First-principles data

SbCl5 [P6_3/mmc, hexagonal] by r²SCAN+rVV10 => energy separation between the two highest valence bands 0.00 eV
NiMoO4 [P2_1/c, monoclinic] by r²SCAN+U => electron effective mass for density of states calculations 12 m_0, N_C (300 K) 1e+21 cm^-3, energy of the next same-spin conduction band above the lowest conduction band 0.00 eV, effective mass (holes) 12 m_0, effective hole mass for density of states calculations 9.3 m_0, effective density of states in the valence band at 300 K 7.1e+20 cm^-3
Zr5Ge2Sb [I4/mcm] by r²SCAN => N_4d(E_F) of Zr in states/(eV·Zr atom) 1.11, N_4s(E_F) of Ge in states/(eV·Ge atom) 0.015, N_4p(E_F) of Ge in states/(eV·Ge atom) 0.17, N_5s(E_F) of Sb in states/(eV·Sb atom) 0.016, N_5p(E_F) of Sb in states/(eV·Sb atom) 0.080
RaSc2F8 [C2, monoclinic] by r²SCAN => electron effective mass for density of states calculations 17 m_0, N_C (300 K) 1.7e+21 cm^-3, energy offset of the second conduction band from the first 0.03 eV, effective mass (holes) 14 m_0, effective hole mass for density of states calculations 13 m_0, effective density of states in the valence band at 300 K 1.2e+21 cm^-3
YNi2Si [P6_3/mmc, hexagonal] by r²SCAN => ω_p 5.30 eV, RMS Fermi velocity 5.29 ×10⁵ m/s, product of electrical resistivity ρ and carrier mean free path λ 10.4 ×10⁻¹⁶ Ω m², ħω_p,min 4.06 eV, maximum plasma energy ħω_p 5.83 eV, best-axis ρλ 8.77 ×10⁻¹⁶ Ω m²
Ti5Ga2Sn [I4/mcm, tetragonal] by r²SCAN => N_3d(E_F) of Ti in states/(eV·Ti atom) 0.91, N_4s(E_F) of Ga in states/(eV·Ga atom) 0.013, N_4p(E_F) of Ga in states/(eV·Ga atom) 0.20, N_5s(E_F) of Sn in states/(eV·Sn atom) 0.005, N_5p(E_F) of Sn in states/(eV·Sn atom) 0.067
K2TlPdF6 [C2/m] by r²SCAN => energy above the convex hull 73 meV atom⁻¹, E_coh 3.54 eV per atom, calculated density 4.73 g/cm^3, E_form (SOC) -2.207 eV per atom
CsRbCdSn [P2_1/m, monoclinic], Mössbauer signal from 119Sn nuclei by r²SCAN => Sn isomer shift relative to CaSnO3 or SnO2 2.07 mm/s, nuclear quadrupole splitting of Sn 0.44 mm/s, principal component of the electric field gradient at the tin site -4.92 ×10²¹ V/m², EFG asymmetry parameter η at the Sn site 0.74